h-boron nitride [#194], point defect Mg$_{\mathrm{B}}$, at the measured lattice, charge +1, spin 1, about C3v symmetry, nucleus: B with 3 N at 1.44 Å, 3.75 Å from the atom with the most spin, mean of 6 alike / r2SCAN on HSE06 geometries / e²qQ/h for ¹¹B 3.75 MHz / net spin within the atom's Voronoi cell 0.004 electrons
a Ge dangling bond (backed by two Si and one Ge) near the interface of SiO2 on relaxed Si0.25Ge0.75(001), 1.4 Å into the Si0.25Ge0.75 from interface 1, total charge 0, reaction: Ge• + NH3 → Ge-NH2 + H / r2SCAN+rVV10 (remark: one path at one site in one model; the released atom ends up bonded, not free; an end point may not be fully relaxed; the path dips below its start; not checked against measurements) / forward activation energy 1.55 eV
c-silicon, Sn$_{\mathrm{Si}}$-Zn$_{\mathrm{Si}}$ pair, lowest-energy configuration for each charge state / hybrid DFT (HSE06) / defect relaxation volume in charge state -2 at E$_F$ = E$_{VBM}$ 13.4 Å³ / trace of the relaxation volume tensor for q = -2, E$_F$ at the CBM 19.1 Å³ / biaxial strain coefficient of the formation energy ((001) plane, tensile strain positive) in charge state -2, Fermi energy at the valence-band maximum -103 meV/% / dE_f/dε for uniaxial stress ∥ [110] (ε > 0 in tension, q = -2, E$_F$ = E$_{VBM}$, min. over orientations) -52 meV/% / max. dE_f/dε over orientations (uniaxial stress ∥ [110], tensile ε > 0, q = -2, E$_F$ = E$_{VBM}$) -44 meV/%
Y/P co-substituted Pca2₁ Hf$_{0.5}$Zr$_{0.5}$O$_2$ (Y on 3.12% of cation sites, P on 3.12% of cation sites), stress-free, one Hf$_{15}$Zr$_{15}$YPO$_{64}$ SQS, homogeneous ferroelectric reversal along the tetragonal-mediated path / HSE06 on r2SCAN+rVV10 geometries / computed E$_{gap}$ (at the transition state) 5.41 eV
Mn diffusion along the coincidence-site-lattice interface between Cu(111) and Al-terminated α-Al$_2$O$_3$(0001), periodic interface cell with 13:4 surface cells, 13.9° between the lattices, Al$_2$O$_3$ strain -4.2% × -4.2% / RPBE (remark: the same calculation in r2SCAN missed its lab check; an idealized interface; the cell's two interfaces act on each other across the thin layer) / energy of substitutional Mn relative to the lowest-energy Mn configuration there 0.07 eV / energy of interstitial or interstitialcy Mn above the most favourable Mn configuration there 0.70 eV
reaction Ru(C6H6)(chd)* → Ru(chd)* + C6H6* on Al-terminated RuAl(100) precovered with 22.3 Ru per nm², 1.61 nm² cell, chd: 1,3-cyclohexadiene / optB88-vdW//rev-vdW-DF2 (remark: the same calculation in rev-vdW-DF2 missed its lab check on clean surfaces' barriers; the saddle has no imaginary mode on a rigid slab; the program warned about an electronic state; the search may have missed a lower arrangement of the layer; an earlier saddle may be higher; it binds differently on the clean surface; the clean surface's value is doubtful) / ΔE$_a$,app (covered − clean), with gas-phase reference states -7.35 eV
Cl–H bond cleavage in adsorbed HCl, leaving Cl* and H*, on Ti$_5$Si$_3$(0001) with mixed Si/Ti termination / optB88-vdW//rev-vdW-DF2 (remark: the same calculation in rev-vdW-DF2 missed its lab check; the program warned about an electronic state; the saddle is mainly another motion than the bond's breaking) / E$_{TS}$ − E$_{IS}$, with the adsorbed reactant as initial state 0.01 eV / TS energy vs. gas-phase reactant -0.48 eV
amorphous InZnO_x (In/Zn = 2/1), 24 Zn atoms, no defects, quench #8 / DFT (r2SCAN) (remark: such values missed their lab check; a learned potential made the glass) / all-site mean magnitude of C_Q (eQV_zz/h) for ⁶⁷Zn 20.0 MHz / average magnitude of C_Q(⁶⁷Zn) for the 19 Zn atoms bonded to 4 O 20.5 MHz / average magnitude of C_Q(⁶⁷Zn) for the 5 Zn atoms bonded to 5 O 18.0 MHz